First-principles data

With WC, we obtain for NaAgCl2 [No. 160] a formation energy of -1.14 eV/atom. With rev-vdW-DF2, we obtain for ZrMoSe3Te [P3m1] (-0.8% biaxial strain in the (0001) plane) a density of states within about 0.2 eV of the Fermi energy of 0.564 states/eV per atom, an energy difference ΔE with respect to the unstrained lattice of 1.260 meV atom⁻¹ and a mean in-plane stress (negative in compression) of -0.863 GPa. Calculations on HfZr2N3 [P-3m1] with PBE yield a density of states within about 0.4 eV of the Fermi energy of 0.332 states/eV per atom. With PET-OMAD-S (machine-learned potential), we obtain for Y2Sc2AlN5 [No. 160] a volume of 11.8 Å3/atom. With non-SCC DFTB (tight binding), we obtain for beta-quartz silica a total energy with respect to the P43212 structure of 1.74 meV atom⁻¹. Calculations on SrCaO2 [No. 187] (-1% [1-100] uniaxial strain) with PBE+D3 (remark: doubtful) yield an average electron effective mass of 0.72 m_0. Calculations on CdPO3 [No. 146] (+2.4% [0001] uniaxial strain) with LDA (remark: doubtful) yield a directionally averaged hole effective mass (harmonic mean) of 5.115 m_0. Calculations on GaAlSb2 [No. 115] with PBE yield a volume of 30.1 Å3/atom.